Calculations on ordered Hf0.5Ti0.5Fe2 [F-43m, no. 216] with r2SCAN yield a closest Fe–Fe contact distance of 2.45 Å, a first-neighbor distance r(Hf–Fe) of 2.87 Å and a first-neighbor distance r(Ti–Fe) of 2.87 Å.

Calculations on Ta4Nb2Si3C3 [C2/c] with r2SCAN yield a first-neighbor distance r(Ta–C) of 2.19 Å, a first-neighbor distance r(Nb–C) of 2.22 Å and a first-neighbor distance r(Nb–Si) of 2.64 Å.

Calculations on AgBiS4Sn2 [P2/m, no. 10] with r2SCAN yield a first-neighbor distance r(Ag–S) of 2.76 Å, a first-neighbor distance r(Bi–S) of 2.82 Å and a first-neighbor distance r(Sn–S) of 2.84 Å.

Calculations on Ti2CoNiPt2Zn2 [P-4m2] with r2SCAN yield a first-neighbor distance r(Co–Zn) of 2.61 Å, a first-neighbor distance r(Pt–Zn) of 2.61 Å, a first-neighbor distance r(Ti–Ni) of 2.61 Å and a first-neighbor distance r(Ti–Pt) of 2.61 Å.

Calculations on MgNiO3 [Pnma, no. 62] with r²SCAN+U yield a first-neighbor distance r(Ni–O) of 1.86 Å and a first-neighbor distance r(Mg–O) of 2.03 Å.

Calculations on Cl5CoKPb [C2/c, no. 15] with r²SCAN+U+rVV10 yield a first-neighbor distance r(Co–Cl) of 2.27 Å, a first-neighbor distance r(Pb–Cl) of 2.77 Å and a first-neighbor distance r(K–Cl) of 3.01 Å.

Calculations on LaMn3O9Sr2 [C2/c, no. 15] with r²SCAN+U yield a first-neighbor distance r(Mn–O) of 1.89 Å, a first-neighbor distance r(La–O) of 2.53 Å and a first-neighbor distance r(Sr–O) of 2.56 Å.

With r2SCAN, we obtain for CaPd6Zn5 [Cmmm, no. 65] a first-neighbor distance r(Pd–Zn) of 2.60 Å and a first-neighbor distance r(Ca–Pd) of 2.81 Å.